DFT results

Crystal  Symmetry  Case  Method  Remark  Ordinary RH at 295 K (H ∥ a, low-field limit, negative if electron-like) [×10⁻¹⁰ m³/C]  low-field ordinary Hall coefficient RH at 295 K for B ∥ c [×10⁻¹⁰ m³/C]  Orientation-averaged normal Hall coefficient at 295 K (low field, negative for n-type conduction) [×10⁻¹⁰ m³/C]
tetragonal Rh2KP2  #139  relaxed using the r2SCAN functional  r2SCAN + SOC + Boltzmann transport with a constant mean free path  the same calculation in r2SCAN missed its lab check; a component's sign depends on the scattering that is assumed; so anisotropic that a polycrystal's value can lie far from the mean; numerically unsure, as it hardly conducts in one direction  -3.92  -7.29  -5.04